Task: estimate the HSE06 on r2SCAN geometries result for an O atom (bonded to 3 In and 1 Ga; 3.38 Å from the defect) at an O vacancy holding one H (charge +1; as H on metal; the missing O was bonded to 2 In and 1 Zn; nearest metals In at 1.7 Å, In at 2.4 Å, Ga at 3.1 Å, Zn at 3.3 Å and In at 3.6 Å) in a-InGaZnO4 (low density, 4.75 g/cc) (remark: such values missed their lab check; a learned potential made the glass).
Answer: NQCC C_Q for ¹⁷O 2.64 MHz